Simulation summary

At the PET-MAD-S 1.6 (machine-learned potential) level, Ba3SrGa4Si4 (P-6m2) (-0.75% uniaxial strain parallel to [0001]) shows a strain energy per atom of 0.415 meV per atom and an axial stress under uniaxial loading (tensile positive) of -0.660 GPa.